{"formula": "HfTi2S2Se4", "sg": "P3m1, no. 156", "xc": "HSE06", "remark": "doubtful", "calculated smallest direct gap [eV]": 0.455}
{"formula": "Sr2SnI6", "sg": "C2/m", "case": "-1.5% biaxial strain in the (001) plane", "xc": "rVV10", "calculated smallest direct gap [eV]": 2.464}
{"formula": "Li3NbO4", "sg": "I4/mmm", "case": "-1.5% biaxial strain in the (110) plane", "xc": "HSE06", "calculated smallest direct gap [eV]": 2.729, "energy relative to the unstrained cell [meV/atom]": 3.083, "mean in-plane stress, positive in tension [GPa]": -3.781}
{"formula": "AgAlGeSe4", "sg": "I-4", "xc": "rev-vdW-DF2", "calculated smallest direct gap [eV]": 1.439}
{"formula": "LiCa2AsO", "sg": "P4/mmm, no. 123", "case": "keeping the LiCa2PO lattice", "xc": "r2SCAN50", "calculated smallest direct gap [eV]": 3.212}
{"formula": "2H-YCuO2", "sg": "P63/mmc, no. 194", "case": "under +2.4% shear between [11-20] and [1-100]", "xc": "DD-r2SCANH+SOC", "calculated smallest direct gap [eV]": 4.648}
{"formula": "KMg2Cd2P3", "sg": "R-3m, no. 166", "xc": "HSE06", "calculated smallest direct gap [eV]": 1.392}
{"formula": "Sr2CaGaN3", "sg": "P4/mmm, no. 123", "xc": "HSE06", "calculated smallest direct gap [eV]": 0.390}
{"formula": "ordered MgIn0.5Ga1.5O4", "sg": "R-3m, no. 166", "xc": "DSH", "calculated smallest direct gap [eV]": 5.968}
{"formula": "ordered Cd0.2Zn0.8S0.8Te0.2", "sg": "R3m, no. 160", "xc": "r2SCAN+rVV10", "calculated smallest direct gap [eV]": 0.589}
{"formula": "I8BrCl3", "sg": "P1", "case": "-2.25% biaxial strain in the (100) plane", "xc": "HSE06+D3(BJ)", "calculated smallest direct gap [eV]": 2.394, "energy relative to the unstrained cell [meV/atom]": 2.353, "mean in-plane stress, positive in tension [GPa]": -0.466}
{"formula": "BaSrMgP2", "sg": "Cmc21", "xc": "r²SCAN", "calculated smallest direct gap [eV]": 1.552}